First-principles data

r2SCAN meta-GGA run on Ca4GdSe5 (I4/mmm, #139) finished: formation energy = -2.25 eV atom⁻¹
r2SCAN meta-GGA run on LiPd6Te (Fm-3m, #225) finished: formation energy = -0.24 eV atom⁻¹
r2SCAN+U run on trirutile LiFe2F6 (P4_2nm, #102) finished: formation energy = -2.74 eV atom⁻¹
r2SCAN meta-GGA run on Sc3RhC4 (C2/m, #12) finished: formation energy = -0.62 eV atom⁻¹
DFT (PBEsol) run on TaVC2 (R-3m) finished: formation energy = -0.57 eV atom⁻¹
r2SCAN+rVV10 run on SrBeF4 (P2_1/c, #14) finished: formation energy = -3.96 eV atom⁻¹
r2SCAN meta-GGA run on Al4TiO8 (C2/m, #12) finished: formation energy = -3.29 eV atom⁻¹
HSEsol run on CuHg2AlS4 (I-4, #82) finished: formation energy = -0.63 eV atom⁻¹
r2SCAN meta-GGA run on VW2B4 (Immm, #71) finished: formation energy = -0.53 eV atom⁻¹
r2SCAN meta-GGA run on Lu2ZrO5 (C2/c, #15) finished: formation energy = -3.77 eV atom⁻¹
r2SCAN+rVV10 run on CuIn2PS2 (I-4m2, #119) finished: formation energy = -0.52 eV atom⁻¹
r2SCAN+rVV10 run on K5CuI4 (I4/mmm) finished: formation energy = -1.20 eV atom⁻¹
HSE06 hybrid DFT run on Ga2GeO5 (P-1, #2) finished: formation energy = -1.85 eV atom⁻¹
r2SCAN meta-GGA run on Fe2TiO5 (C2/c, #15) finished: formation energy = -2.28 eV atom⁻¹ [measured: Fe2TiO5 (pseudobrookite, Cmcm): formation enthalpy = -1753.5 kJ/mol, or -2.2717 eV/atom (298 K)]
r2SCAN+rVV10 run on Li8Pb3 (R-3m, #166) finished: formation energy = -0.38 eV atom⁻¹
r2SCAN meta-GGA run on La8Ge5As (I-4, #82) finished: formation energy = -1.07 eV atom⁻¹